HSE06 predicts that interstitial H in a-InGaZnO<sub>4</sub> cooled at a rate of 270 K ps⁻¹ (mean over samples) (remark: a learned potential made the glass; not checked against measurements; the RPA puts such levels lower in energy; some of its traps are shallow in r2SCAN, and may ionise in a larger cell) has a (+1/-1) charge transition level below the conduction band minimum, between the most stable site of each charge state of -0.43 eV.